Simulation summary

Na24BeTe7F12 (P-43m) by r2SCAN → absolute ratio of negative- to positive-Grüneisen mode contributions to thermal expansion at 300 K, calculated with r²SCAN 0.0 %, Young's modulus times the square of the r2SCAN mean linear thermal expansion coefficient at 300 K 62.8 J/(m³ K²)
KTeOF3 (P4_2/n) by r2SCAN → absolute ratio of negative- to positive-Grüneisen mode contributions to thermal expansion at 300 K, calculated with r²SCAN 1 %, Young's modulus times the square of the r2SCAN mean linear thermal expansion coefficient at 300 K 32.6 J/(m³ K²)